First-principles data

1. tetragonal Hf<sub>2</sub>Ga intermetallic (I4/mcm), silicon dissolved at low concentration: r2SCAN (remark: it replaces Ga; with a chemical potential of -1.4 eV for the replaced atom) solution energy relative to the elemental solute -2.37 eV
2. CaF2-type cobalt disilicide, gallium dissolved at low concentration: r2SCAN (remark: it replaces Si; with a chemical potential of -0.25 eV for the replaced atom) solution energy relative to the elemental solute 0.51 eV
3. B20 cobalt monosilicide (P2<sub>1</sub>3), platinum dissolved at low concentration: r2SCAN (remark: it replaces Co; with a chemical potential of -0.71 eV for the replaced atom) solution energy relative to the elemental solute -0.21 eV
4. 211 MAX phase chromium aluminum carbide, dilute O substitutional on C: r2SCAN (remark: with a chemical potential of -0.06 eV for the replaced atom) solution energy relative to the elemental solute -2.29 eV
5. Fe<sub>2</sub>W Laves phase, manganese dissolved at low concentration: r2SCAN (remark: it replaces W; with a chemical potential of 0.0 eV for the replaced atom) solution energy relative to the elemental solute -0.16 eV
6. β-zirconium monosilicide, tin dissolved at low concentration: r2SCAN (remark: it replaces Si; with a chemical potential of -1.24 eV for the replaced atom) solution energy relative to the elemental solute 0.41 eV
7. rhombohedral Mo<sub>6</sub>SbS<sub>8</sub> (R-3), copper dissolved at low concentration: r2SCAN (remark: it replaces Sb; with a chemical potential of -0.11 eV for the replaced atom) solution energy relative to the elemental solute -0.34 eV
8. Cu7Ag (Fm-3m), dilute Bi solute: r2SCAN (remark: it replaces Cu; with a chemical potential of 0.0 eV for the replaced atom) solution energy relative to the elemental solute 1.14 eV